With DFT-r2SCAN, we obtain for the basal 30° Shockley partial in hexagonal InN (space group P6_3mc, no. 186) (Burgers vector 1/3⟨1-100⟩, line along ⟨11-20⟩, glide plane (0001), core structure: glide set, unreconstructed, dipole array with cores 17 Å apart) (remark: not checked against measurements; the cell has little or no gap, so it may not be converged) a shortest In–N bond at the N dislocation core of 2.08 Å and a longest In–N bond length in the N dislocation core of 2.22 Å.